DFT results

Q: What does PET-OMat-S (machine-learned potential) give for Ga₂Ni₉Nb [No. 123]?
A: The C44 is 121.5 GPa, the Poisson's ratio (Hill) is 0.296, the polycrystalline longitudinal sound velocity is 5.871 km/s, the polycrystalline shear wave velocity is 3.160 km/s and the elastic Debye temperature θD is 462.4 K.

Task: estimate the DFT (r2SCAN) result for NiMn [No. 38].
Answer: density of electronic states g(E) within roughly 0.4 eV on either side of the Fermi level 0.877 states/eV per atom and largest on-site spin moment 3.229 Bohr magnetons

Q: What does RPBE give for paraelectric NbLiO₃ (remark: doubtful: it includes the strain energy of another functional's geometry)?
A: The E_form is -2.40 eV atom⁻¹.
When NbLiO3 (hexagonal, R3c) is measured, the formation enthalpy is -1365.2 kJ/mol (298 K).

Q: What does PBE+D3 give for AgAuBrI [No. 156] (remark: doubtful: the gap is so narrow that the bands may be inverted)?
A: The CBM effective mass is 0.15 m₀.

Task: estimate the rev-vdW-DF2 result for FeSe [No. 67] ((001)-plane biaxial strain: +0.5%).
Answer: longest center-to-vertex distance in the Fe coordination polyhedron 2.603 Å and strain along the (001) plane normal -0.484 %

Task: estimate the DFT (PBEsol) result for a sheet of TiSeTe.
Answer: average distance from each atom to its closest neighbor 2.614 Å, thickness d from the bottommost to the topmost atom 3.391 Å, a 3.537 Å and average of the 6 shortest interatomic distances from the Ti site 2.659 Å

Q: What does DFT-LDA give for SrCaZr2O6 [P4/mmm]?
A: The theoretical direct gap Eg,dir is 3.186 eV.

Task: estimate the DFT (PBEsol) result for rutile-type ZnF₂ (+0.8% strain applied along the [100] axis).
Answer: theoretical electronic band gap 3.36 eV
As measured, unstrained ZnF2 (P42/mnm) has a band gap of 7.0 eV.

Task: estimate the DFT (PBEsol) result for PdPtW₆ [No. 123].
Answer: density of electronic states g(E) within roughly 0.2 eV on either side of the Fermi level 0.779 states/eV per atom

Q: What does DFT-LDA give for GeHf₂N₄ [No. 11] (remark: doubtful)?
A: The hole effective mass mh* harmonically averaged over directions is 1.252 m₀.

Q: What does PW91 give for a 2D sheet of CdGeI₄ (remark: doubtful: it includes the strain energy of another functional's geometry)?
A: The E_form is -0.59 eV atom⁻¹.

Q: What does DFT (PBEsol) give for Sn₂Au₃Co₃ [No. 166]?
A: The average volume per atom is 16.4 Å³ per atom.